First-principles data

| compound | space group | functional | result |
|---|---|---|---|
| C2H9N4S4P | Cc | rVV10 | E_f -0.24 eV per atom |
| NiCo2Mo | P4/mmm | MS1 | avg. Fermi velocity vF 2.129 10⁵ m/s |